DFT results

one Hf atom on free-standing monolayer 1T-SnS2 with one S vacancy in the upper face, where it lands from below; r²SCAN+rVV10; Bader partial charge of hafnium: 1.86 e; Hirshfeld moment on Hf: 0.00 μB; total magnetic moment: 0 μB; shortest Hf-S distance: 2.37 Å; shortest Hf-Sn distance: 2.81 Å
rutile tin dioxide, silver interstitial defect, under the most favourable growth conditions for the dopant, Δμ_Ag = 0 eV relative to the elemental phase; r²SCAN with HSE06 band edges + a hydrogenic model with r²SCAN's band mass (remark: a lower state may be missing; not checked against measurements); formation energy in the 0 charge state with the Fermi level at the valence band maximum: 4.62 eV
cubic gallium arsenide, pair made of a hydrogen interstitial defect and silicon on the gallium site, charge 0, atom: As with 3 Ga at 2.46 Å and 1 Si at 2.80 Å, 2.8 Å from the defect; HSE06 ΔSCF on r²SCAN geometries (remark: such values missed their lab check; one k-point can split like atoms by about 0.3 eV); ΔBE(As 3d) vs. defect-free bulk: -0.30 eV
one Ru atom on free-standing monolayer GaS with one S vacancy in the upper face; HSE06+rVV10 on r²SCAN+rVV10 geometries (remark: not checked against measurements; a trap on the path costs more to leave; from below, a trap on the path costs more to leave; the highest hop lies on one face, not in the crossing; leaving the opening costs more); through-layer migration barrier for an atom landing on the upper face, relative to its landing site: 2.89 eV; bottom-to-top penetration barrier (Eb) from the as-landed adsorbed state: 0.05 eV
cyclo[CCCH2CHCCHCH2CH]_ads → cyclo[CCCH2CHCCCH2CH]_ads + H_ads at the iridium (111) surface; RPBE//rev-vdW-DF2 (remark: not checked against measurements); energy change of the surface reaction, each species adsorbed on its own: -0.04 eV
bare (110) face of tungsten, bis(cyclopentadienyl)dihydridomolybdenum adsorbed on a full inhibitor layer of aniline (bound by aniline → C6H6N* + ½ H2; 2.0 per nm²), 1.48 nm² periodic slab model; optB88-vdW//r²SCAN+rVV10 (remark: not checked against measurements); adsorption energy for molecular (undissociated) adsorption, negative if favorable: -1.22 eV
COH* → CO* + H* on Co/Si-terminated CoSi(100); r²SCAN+rVV10//rev-vdW-DF2 (remark: not checked against measurements; the slab's lower magnetic state isn't used); energy change of the surface reaction, each species adsorbed on its own: -1.80 eV
calcium- and titanium-codoped wurtzite AlN, with 16.7% and 16.7% of cation sites occupied, respectively, (0001) thin film under -3% biaxial strain, one quasirandom Al32Ca8Ti8N48 supercell, monodomain state; r²SCAN+rVV10 (remark: this method missed its lab check); out-of-plane d33,f of a substrate-clamped film: 3.11 pm/V